[r2SCAN] La3AgGeS7 in P63: VB1–VB2 splitting = 0.00 eV